DFT results

When Li3Ni2SbO6 (C2/m) (at 300 K) is calculated with r²SCAN+U, the phonon thermal conductivity in the a direction inside one 100 nm grain is 4.1 W/mK, the intragranular κ_lat along the b axis (grain size 100 nm) is 4.0 W/mK and the intragrain lattice thermal conductivity along c for a grain size of 100 nm is 2.6 W/mK.
When Sm3RuO7 (Amm2) (at 300 K) is calculated with r²SCAN, the phonon thermal conductivity in the a direction inside one 100 nm grain is 2.5 W/mK, the intragranular κ_lat along the b axis (grain size 100 nm) is 1.7 W/mK and the intragrain lattice thermal conductivity along c for a grain size of 100 nm is 1.6 W/mK.
When Sr2AuP (P21/m) (for T = 600 K) is calculated with r²SCAN+rVV10, the phonon thermal conductivity in the a direction inside one 100 nm grain is 0.78 W/mK, the intragranular κ_lat along the b axis (grain size 100 nm) is 0.82 W/mK and the intragrain lattice thermal conductivity along c for a grain size of 100 nm is 0.82 W/mK.
When Ba2B2O5 (P-1) (at 300 K) is calculated with r²SCAN, the phonon thermal conductivity in the a direction inside one 100 nm grain is 1.4 W/mK, the intragranular κ_lat along the b axis (grain size 100 nm) is 0.96 W/mK and the intragrain lattice thermal conductivity along c for a grain size of 100 nm is 1.1 W/mK.
When Ba2HfO2S2 (I4/mmm) (for T = 300 K) is calculated with r²SCAN, the phonon thermal conductivity in the a direction inside one 100 nm grain is 3.3 W/mK, the intragranular κ_lat along the b axis (grain size 100 nm) is 3.3 W/mK and the intragrain lattice thermal conductivity along c for a grain size of 100 nm is 0.89 W/mK.
We ran r²SCAN+U on Rb2CrF5 (Pnma) (for T = 300 K) and found that its phonon thermal conductivity in the a direction inside one 100 nm grain is 0.70 W/mK, its intragranular κ_lat along the b axis (grain size 100 nm) is 1.3 W/mK and its intragrain lattice thermal conductivity along c for a grain size of 100 nm is 0.58 W/mK.
When Li5GaO4 (Pbca) (at 300 K) is calculated with r²SCAN, the phonon thermal conductivity in the a direction inside one 100 nm grain is 4.3 W/mK, the intragranular κ_lat along the b axis (grain size 100 nm) is 4.1 W/mK and the intragrain lattice thermal conductivity along c for a grain size of 100 nm is 3.9 W/mK.
We ran r²SCAN+U on orthorhombic TbCrO3 (for T = 300 K) and found that its phonon thermal conductivity in the a direction inside one 100 nm grain is 5.3 W/mK, its intragranular κ_lat along the b axis (grain size 100 nm) is 5.2 W/mK and its intragrain lattice thermal conductivity along c for a grain size of 100 nm is 5.0 W/mK.
We ran r²SCAN on LiGe2N3 (Cmc21) (at 600 K) and found that its phonon thermal conductivity in the a direction inside one 100 nm grain is 10 W/mK, its intragranular κ_lat along the b axis (grain size 100 nm) is 12 W/mK and its intragrain lattice thermal conductivity along c for a grain size of 100 nm is 15 W/mK.
We ran r²SCAN on ZnAlBS4 (I-4) (for T = 300 K) and found that its phonon thermal conductivity in the a direction inside one 100 nm grain is 5.0 W/mK, its intragranular κ_lat along the b axis (grain size 100 nm) is 5.0 W/mK and its intragrain lattice thermal conductivity along c for a grain size of 100 nm is 6.1 W/mK.
When CuInSnS4 thiospinel (Imma) (for T = 300 K) is calculated with r²SCAN, the phonon thermal conductivity in the a direction inside one 100 nm grain is 2.5 W/mK, the intragranular κ_lat along the b axis (grain size 100 nm) is 2.0 W/mK and the intragrain lattice thermal conductivity along c for a grain size of 100 nm is 2.1 W/mK.
When Sc3C4 (P4/mnc) (for T = 300 K) is calculated with r²SCAN (remark: metallic, and in good metals electrons carry most of the heat; the lattice part leaves out scattering by electrons, so may be too high), the phonon thermal conductivity in the a direction inside one 100 nm grain is 5.7 W/mK, the intragranular κ_lat along the b axis (grain size 100 nm) is 5.7 W/mK and the intragrain lattice thermal conductivity along c for a grain size of 100 nm is 3.4 W/mK.